Computed values

Sb on La's site in hexagonal La2O3 (space group P-3m1) (net spin 1 μB at charge +1 and 0 μB at charge 0) was studied in HSE06 + one-dimensional multiphonon theory (remark: one charge is never the lowest (negative U); the host also self-traps holes; depends on where the coupling is taken; such values missed their lab check badly, and real capture can be far faster), where its direct nonradiative multiphonon hole capture cross section at T = 300 K, initial charge state 0 equals 1e-15 cm², its direct nonradiative multiphonon hole capture cross section at T = 150 K, initial charge state 0 equals 5.7e-16 cm², its direct nonradiative multiphonon hole capture cross section at T = 450 K, initial charge state 0 equals 1.8e-15 cm², its hole capture coefficient Cp at 300 K by direct multiphonon capture, initial charge state 0 equals 8.1e-09 cm³/s and its Ea of the hole-capture cross-section σp(T) around 300 K (initial charge state q = 0) equals 0.03 eV.